Q: What does r²SCAN give for the F-H pair (F on Cu's site and interstitial H) in Cu (Fm-3m, no. 225) (2.76 Å pair in a 108-site cell, 3 host atoms common to both first shells, H–Cu coordination number 6)?
A: The V_rel(pair) − ΣV_rel(isolated defects) is 0.1 Å³, the largest displacement among the host lattice atoms is 0.09 Å, the Bader charge on F is -0.75 e, the minimum F-Cu distance is 2.26 Å, the offset Δr(F) from the lattice site is 0.41 Å and the Bader charge on H is -0.30 e.